Calculated properties

[r2SCAN+rVV10] IrCo₂Al (#123), (110) face, 7.4 Å film: surface energy = 2.3 J/m²
[MACE-MPA-0 (machine-learned potential)] V₈AlGe₂ (#12), (110) face, 7.9 Å film: surface energy = 2.4 J/m²
[PBEsol] MgSc3Ru2 (P4/mmm), (110) surface, 6.8 Å film: surface energy = 1.7 J/m²
[vdW-DF3-opt2] beta-MoB (Cmcm), (100) surface, 7.8 Å film (remark: doubtful: it includes the strain energy of another functional's geometry): surface energy = 4.1 J/m²
[PET-OMat-S (machine-learned potential)] MgHg₂Zn₂Te₅ (#119), (100) face, 4.5 Å film: surface energy = 0.1 J/m²
[LDA] SrCaMgAsSb (#36), (100) face, 9.0 Å film (remark: doubtful: it includes the strain energy of another functional's geometry): surface energy = 1.0 J/m²
[optPBE-vdW] Y₃PtIn₃Sn₂ (#189), (101̄0) face, 19.5 Å film (remark: doubtful: it includes the strain energy of another functional's geometry): surface energy = 0.7 J/m²
[r2SCAN] Sr₃In₄Al₂ (#12), (010) face, 4.9 Å film: surface energy = 0.8 J/m²